First-principles data

Q: What does optB88-vdW give for hafnium at the yttrium position (site 2 of 2) in BrHIY [P6̄m2] (on 1 of 8 sublattice sites)?
A: The net spin magnetization integrated over the cell is 0.999 μB and the maximum local spin moment is 0.264 μB.

Task: estimate the PBEsol+SOC result for manganese at the silicon position in chalcopyrite magnesium silicon arsenide (on 1 of 8 sublattice sites).
Answer: net spin magnetization integrated over the cell 3.005 μB, maximum local spin moment 3.180 μB and maximum magnitude of the site-projected orbital moment 0.031 μB

Q: What does optB86b-vdW give for a neutral yttrium-site vacancy in AlN₆Sc₄Y [Pmm2] (supercell size: 48 atoms) (remark: doubtful)?
A: The net spin magnetization integrated over the cell is 0.118 μB and the maximum local spin moment is 0.031 μB.

Q: What does DFT (LDA) give for F substituting for O (1-fold site) in RbInMo2O8 [P-3m1] (1 in 24)?
A: The net spin magnetization integrated over the cell is 1 μB and the maximum local spin moment is 0.664 μB.

Task: estimate the optB88-vdW result for a neutral strontium-site vacancy in LaO₆SbSr₂ [P2₁/c] (supercell size: 40 atoms).
Answer: net spin magnetization integrated over the cell 2 μB and maximum local spin moment 0.225 μB

Task: estimate the DFT-PBEsol result for neutral interstitial gold in AuBr₆Cs₂Mn [I4/mmm] (supercell size: 30 atoms).
Answer: net spin magnetization integrated over the cell 13 μB and maximum local spin moment 4.022 μB

Task: estimate the DFT (r2SCAN) result for silicon at the phosphorus position (site 2 of 2) in Al₃AsP₂ [P2₁] (on 1 of 16 sublattice sites) (remark: doubtful).
Answer: net spin magnetization integrated over the cell 0.250 μB and maximum local spin moment 0.059 μB

Q: What does DFT (r2SCAN) give for a neutral Se vacancy (site 4 of 4) in KCr5Se8 [C2/m] (28-atom cell)?
A: The net spin magnetization integrated over the cell is 32 μB and the maximum local spin moment is 3.523 μB.

Task: estimate the DFT (r2SCAN) result for antimony at the tellurium position in Al₂Cu₂S₃Te [C2] (on 1 of 4 sublattice sites).
Answer: net spin magnetization integrated over the cell 1 μB and maximum local spin moment 0.199 μB

Q: What does DFT (LDA) give for cadmium at the gallium position (site 2 of 2) in hexagonal gallium(III) sulfide (on 1 of 12 sublattice sites)?
A: The net spin magnetization integrated over the cell is 1 μB and the maximum local spin moment is 0.509 μB.

Q: What does DFT (LDA) give for Cl substituting for S (next to 2 Hf and 1 Zr) in a sheet of HfZrTiS6 (3.33% Cl)?
A: The net spin magnetization integrated over the cell is 0.977 μB and the maximum local spin moment is 0.238 μB.

Q: What does DFT (r2SCAN) give for a neutral Ga-on-P antisite (next to 1 B) in GaAl2BP4 [P3m1] (32-atom cell) (remark: doubtful: the moment doesn't fit the electron count, so bands are partly filled on this k-mesh)?
A: The net spin magnetization integrated over the cell is 0.629 μB and the maximum local spin moment is 0.112 μB.

Q: What does DFT (r2SCAN) give for iron at the indium position in wolframite-type indium vanadate (on 1 of 4 sublattice sites)?
A: The net spin magnetization integrated over the cell is 5 μB and the maximum local spin moment is 3.922 μB.

Q: What does r2SCAN+D4 give for silver at the silicon position in pyrite-type N₂Si (on 1 of 16 sublattice sites)?
A: The net spin magnetization integrated over the cell is 1 μB and the maximum local spin moment is 0.334 μB.

Task: estimate the DFT-PBEsol result for a neutral Fe vacancy in FeCo3 [R-3m] (36-atom cell) (remark: doubtful).
Answer: net spin magnetization integrated over the cell 63.88 μB

Q: What does DFT-PBEsol give for hydrogen at the oxygen position in CaO₆TeZr [P312] (on 1 of 18 sublattice sites)?
A: The net spin magnetization integrated over the cell is 0.961 μB and the maximum local spin moment is 0.130 μB.

Task: estimate the optB88-vdW result for lead at the gallium position in BaGa₄O₈Sr [Imm2] (on 1 of 8 sublattice sites).
Answer: net spin magnetization integrated over the cell 1 μB and maximum local spin moment 0.229 μB

Q: What does mBEEF give for a neutral thallium-site vacancy in Bi₂Cl₇Tl [P1̄] (supercell size: 40 atoms)?
A: The net spin magnetization integrated over the cell is 1.005 μB and the maximum local spin moment is 0.342 μB.

Task: estimate the PBEsol+SOC result for Fe substituting for Mo (site 3 of 3) in WMo3S6Te2 [P3m1] (8.33% Fe).
Answer: net spin magnetization integrated over the cell 2.035 μB, maximum local spin moment 1.918 μB and maximum magnitude of the site-projected orbital moment 0.023 μB

Task: estimate the DFT-PBEsol result for neutral antisite indium on the arsenic sublattice (site 2 of 3) in Al₄As₃InSb₂ [Cm] (supercell size: 30 atoms) (remark: doubtful).
Answer: net spin magnetization integrated over the cell 0.495 μB and maximum local spin moment 0.054 μB

Task: estimate the DFT (r2SCAN) result for a neutral potassium-site vacancy in AgCoH₆K₂ [P3̄m1] (supercell size: 30 atoms).
Answer: net spin magnetization integrated over the cell 1 μB and maximum local spin moment 0.316 μB

Task: estimate the DFT-PBEsol result for a neutral phosphorus-site vacancy in Ga₄In₂PSb₅ [P3m1] (supercell size: 48 atoms) (remark: doubtful: the moment doesn't fit the electron count, so bands are partly filled on this k-mesh).
Answer: net spin magnetization integrated over the cell 0.544 μB and maximum local spin moment 0.042 μB

Task: estimate the DFT-PBEsol result for phosphorus at the oxygen position (site 1 of 4) in CaGa₄O₇ [C2/c] (on 1 of 14 sublattice sites) (remark: doubtful: the k-mesh, or the interpolation on it, may be too coarse).
Answer: net spin magnetization integrated over the cell 0.500 μB and maximum local spin moment 0.177 μB

Task: estimate the DFT-PBEsol result for Cu substituting for Zn in ZnSiN2 [I-42d] (1 in 10).
Answer: net spin magnetization integrated over the cell 1 μB and maximum local spin moment 0.458 μB